orthorhombic Y<sub>2</sub>TaAs<sub>3</sub>O (Immm) | HSE06 hybrid DFT | calculated electronic band gap 0.00 eV
cubic Xe (Im-3m), under an applied pressure of 2 GPa | SCAN0 | calculated electronic band gap 8.54 eV; vs experiment: Xe (solid, Fm-3m) at ambient pressure: band gap = 9.3 eV (55 K)